Q: What does rVV10 give for BaPb2I6 (R-3m)?
A: The a is 4.774 Å and the lattice constant c is 61.81 Å.

Q: What does r²SCAN give for Si incorporated on the As sublattice in Al3 As2 Ga3 Sb4 (Pmm2) (site fraction 1/8)?
A: The a is 4.224 Å, the lattice parameter b is 12.74 Å, the lattice constant c is 5.997 Å, the ⟨d⟩ from the doped site to its 4 NNs is 2.436 Å and the relative change in volume per atom is -0.141 %.

Q: What does r²SCAN give for As incorporated on the Te sublattice in Cs1 Rb1 Se1 Te1 (P3m1) (site fraction 1/9)?
A: The a is 5.749 Å, the lattice constant c is 6.472 Å, the average distance from the dopant atom to the nearest neighboring atom is 2.391 Å and the relative change in volume per atom is -0.574 %.

Q: What does GGA-PBEsol give for Ru2CoAl3 (P4/nmm)?
A: The a is 4.141 Å, the lattice constant c is 8.812 Å, the calculated density is 7.516 g/cm3, the nearest-neighbor distance averaged over all atoms is 2.530 Å and the minimum distance between any two atoms is 2.520 Å.

Task: estimate the HSE result for Bi incorporated on the Se sublattice (site 7 of 7) in Mg3 Se7 Zn4 (R3m) (site fraction 1/21).
Answer: a 4.116 Å, lattice constant c 71.50 Å, ⟨d⟩ from the doped site to its 4 NNs 2.815 Å and relative change in volume per atom 1.660 %

Q: What does r²SCAN give for Ni incorporated on the Ru sublattice (site 1 of 4) in Nb1 Ru4 Ta3 (P4/mmm) (6.25% Ni doping)?
A: The a is 3.045 Å, the lattice constant c is 27.16 Å, the ⟨d⟩ from the doped site to its 13 NNs is 2.843 Å and the relative change in volume per atom is -0.548 %.

Task: estimate the r2SCAN+D3(BJ) result for S4 Se4 Sn3 V1 (P2/m).
Answer: a 6.407 Å, lattice parameter b 3.655 Å and lattice constant c 12.03 Å

Task: estimate the r²SCAN result for O substituting for P in In7P3As4 (R3) (1 in 6).
Answer: a 11.17 Å, lattice constant c 10.34 Å, ⟨d⟩ from the doped site to its 4 NNs 2.297 Å and relative change in volume per atom -2.445 %

Task: estimate the r²SCAN result for In1 Pt5 (P-62m).
Answer: a 4.871 Å and lattice constant c 4.666 Å

Task: estimate the r²SCAN result for Ta substituting for Sr in SrLaSi4 (I-4m2) (1 in 9).
Answer: a 4.419 Å, lattice constant c 13.57 Å, ⟨d⟩ from the doped site to its 12 NNs 3.112 Å and relative change in volume per atom -1.356 %

Q: What does r²SCAN give for B incorporated on the C sublattice in Bi1 C1 Ca1 La2 (P4/mmm) (25% B doping)?
A: The a is 5.245 Å, the lattice constant c is 5.102 Å, the ⟨d⟩ from the doped site to its 6 NNs is 2.644 Å and the relative change in volume per atom is 1.673 %.

Q: What does r²SCAN give for Ga incorporated on the In sublattice in In1 Ir8 La3 (R3m) (site fraction 1/4)?
A: The a is 5.436 Å, the lattice constant c is 26.26 Å, the ⟨d⟩ from the doped site to its 16 NNs is 3.240 Å and the relative change in volume per atom is 0.112 %.

Q: What does r²SCAN give for CuAlF6 (R-3)?
A: The a is 4.784 Å, the lattice constant c is 12.80 Å, the calculated density is 4.014 g/cm3, the nearest-neighbor distance averaged over all atoms is 1.818 Å and the minimum distance between any two atoms is 1.807 Å.

Q: What does r²SCAN give for Ni1 Y1 Zn11 (P-1)?
A: The a is 4.996 Å, the lattice parameter b is 6.668 Å and the lattice constant c is 6.676 Å.

Q: What does r²SCAN give for Sn incorporated on the Ga sublattice (site 1 of 2) in Ag1 Au1 Ga2 Se4 (I-4) (site fraction 1/10)?
A: The a is 5.964 Å, the lattice constant c is 11.31 Å, the ⟨d⟩ from the doped site to its 4 NNs is 2.695 Å and the relative change in volume per atom is 1.895 %.

Q: What does r²SCAN give for As2 In2 O1 Rb2 (C2/m)?
A: The a is 13.07 Å, the lattice parameter b is 4.305 Å, the lattice constant c is 8.070 Å, the calculated density is 4.834 g/cm3, the nearest-neighbor distance averaged over all atoms is 2.544 Å and the lattice angle β of the conventional cell is 121.1 degrees.